Calculated properties

When CuIn3Se5 (P1) is calculated with the study of doping limits (r2SCAN, against HSE06's band edges), the n-type pinning energy below the CBM is -0.23 eV and the E_pin(p-type) − E_VBM is 0.35 eV.
When SrCaSi (001) (Pnma) is calculated with the study of adsorption in HSE06+D4 (starting from r2SCAN's structures) (remark: at this coverage), the HSE06+D4 adsorption energy of hydrogen is -0.42 eV.
We ran DFT-r2SCAN on InNb3O9 (P21/c) and found that its formation energy from the elements is -2.6 eV per atom.
When Sm3Rh2Ge3 (Cmcm) is calculated with DFT-r2SCAN (remark: 4f moments left out), the net magnetization is 0.0 μB per atom.
When Sc2AgSe (010) (Cmcm) is calculated with DFT-r2SCAN, the work function is 3.4 eV.
We ran DFT-r2SCAN on Gd2NiPtO6 (P21/c) and found that its formation energy from the elements is -2.4 eV per atom.
We ran DFT-r2SCAN on Ti7WAl24 (P4/mmm) and found that its shear modulus μ is 102 GPa and its elastic modulus (E) is 238 GPa.
We ran r2SCAN+rVV10 on Au3In20CrSe32 (Fmm2) (remark: the magnetic order is undecided) and found that its maximum magnetic moment on an individual atom is 3.76 μ_B, its magnetisation μ_0M is 0.00 T, its spin polarization ratio at the Fermi energy (absolute value) is 0.00 % and its lowest energy among non-FM spin configurations, referenced to FM is -3 meV per magnetic atom.
When CaV2O6 (C2/m) is calculated with DFT-HSE06, the calculated minimum direct band gap is 4.52 eV.
When RhPdPb4 (I422) is calculated with r2SCAN+rVV10, the net magnetization is 0.0 μB per atom.
We ran DFT-r2SCAN on CoCu3Al4 (Im-3m) and found that its theoretical density is 6.00 g/cm³, its energy relative to competing phases is 37 meV atom⁻¹, its cohesive energy is 4.13 eV per atom and its density of states at the Fermi level is 0.27 per eV per atom.
We ran DFT-r2SCAN on the (201) surface of Ti3Be2 (P4/mbm) and found that its work function is 4.0 eV.